Computed values

1. ZnSe (F-43m) with Ga on 6.25% of the Zn sites (1.4×10²¹ cm⁻³), periodic array of neutral dopants, at the undoped r2SCAN lattice, no spin-orbit coupling: r²SCAN (remark: not checked against measurements; its carriers are neither clearly free nor bound) mean energy of the minority-spin Ga s level in the conduction band (above the valence band edge) 2.58 eV, bottom of the minority-spin Ga s level in the conduction band (above the valence band edge) 2.36 eV, top of the minority-spin Ga s level in the conduction band (above the valence band edge) 2.66 eV, filling of the minority-spin Ga s level in the conduction band 0.0 %, share on Ga of the minority-spin Ga s level in the conduction band 35 %